Simulation summary

compound  space group  system  functional  remark  surface energy σ [J m⁻²]
AgAsO₃(1 0 -1) surface  P-1  -  r2SCAN  -  0.29
Sr₃MoO₆(11-20) surface  R-3  -  r2SCAN  may be polar  1.39
LiPd3  Pm-3m  (111) surface  r2SCAN  -  1.30
Ho₃Cu₃Sb₄(1 1 1) surface  I-43d  -  r2SCAN  may be polar  1.17
A15 Zr₃Au(1 1 1) surface  -  -  r2SCAN  -  1.86
Ba₃PdZn₂(2 0 1) surface  C2/m  -  r2SCAN  -  0.40
SrGeSe2  P21/c  (001) surface  r2SCAN  -  0.40
KInBr₃(0001) surface  P-3  -  r2SCAN+rVV10  -  0.15
Hf₄O(0 4 1) surface  Cmce  -  r2SCAN+rVV10  -  2.23
ordered Mg₀.₈Cd₀.₂Ag(0 0 1) surface  P4/mmm  -  r2SCAN  -  1.03
Mn2Te3O8  C2/c  (100) surface  r2SCAN  -  0.45
Sc₆Rh₂Sn(1 0 1) surface  Immm  -  r2SCAN  -  1.31
ordered Mg₀.₇₅Zn₀.₂₅Te(1 1 0) surface  Pmn2₁  -  r2SCAN  -  0.32
hexagonal Mn5Si3  P63/mcm  (0001) surface  r2SCAN  -  1.74
double perovskite Ba2YSbO6  Fm-3m  (100) surface  r2SCAN  -  1.17
pyrochlore lutetium dititanate(1 1 1) surface  Fd-3m  -  r2SCAN  may be polar  1.54